Formula  Case  Functional  Remark  Average binding energy per O with μ_O = E(H2O, g) − E(H2, g), negative if exothermic [eV]
atomic O overlayer on Ru(10-10)  O areal density 14.4 atoms nm⁻²  r2SCAN+rVV10 on rescaled rev-vdW-DF2 geometries  the same calculation in rev-vdW-DF2 missed its lab check on pure metals; metastable, as a structure with a displaced host atom lies lower  0.28